First-principles data

GaZr₄N₃ (P6₃/mmc) was studied in DFT-r2SCAN, where its average Ga vibrational frequency ω_av equals 132 cm-1, its average Zr vibrational frequency ω_av equals 199 cm-1 and its average N vibrational frequency ω_av equals 483 cm-1.